DFT results

WMo, thin film exposing the (100) face, approximately 8 Å thick, with Ru on the outermost Mo sites / HSE06 / electronic density of states near the Fermi level (within about 0.2 eV) 0.730 states/eV per atom